{"compound": "TiO2(101) (anatase structure)/Ir(001) interface", "method": "r2SCAN+rVV10", "interfacial spacing d [angstrom]": 1.55}
{"compound": "NaTaO3(010) (orthorhombic perovskite structure)/V(110) interface", "method": "r2SCAN+rVV10", "interfacial spacing d [angstrom]": 1.73}
{"compound": "SnO2-terminated BaSnO3(001) (cubic perovskite structure)/Ir(111) interface", "method": "r2SCAN+rVV10", "interfacial spacing d [angstrom]": 2.16}
{"compound": "ZrSiO4(100) (zircon structure)/W(110) interface", "method": "r2SCAN+rVV10", "interfacial spacing d [angstrom]": 1.98}
{"compound": "YF3(010) (β-YF3 structure)/Ti(0001) interface", "method": "r2SCAN+rVV10", "interfacial spacing d [angstrom]": 1.66}
{"compound": "Sc(0001) on KMgF3(110) (cubic perovskite structure)", "method": "r2SCAN+rVV10", "interfacial spacing d [angstrom]": 1.52}
{"compound": "Mg2SiO4(100) (olivine structure)/Fe(110) interface", "method": "r2SCAN+rVV10", "interfacial spacing d [angstrom]": 2.13}
{"compound": "LiTaO3(10−10) (lithium niobate structure)/Ag(001) interface", "method": "r2SCAN+rVV10", "interfacial spacing d [angstrom]": 1.97}
{"compound": "Al2O3(11−20) (corundum structure)/TiAl(101) interface", "method": "r2SCAN+rVV10", "interfacial spacing d [angstrom]": 1.66}
{"compound": "LiTaO3(10−10) (lithium niobate structure)/Nb(110) interface", "method": "r2SCAN+rVV10", "interfacial spacing d [angstrom]": 1.43}
{"compound": "HfO2(001) (tetragonal zirconia structure)/W(110) interface", "method": "r2SCAN+rVV10", "interfacial spacing d [angstrom]": 1.71}
{"compound": "Y2O3(110) (bixbyite structure)/Fe(110) interface", "method": "r2SCAN+rVV10", "interfacial spacing d [angstrom]": 2.05}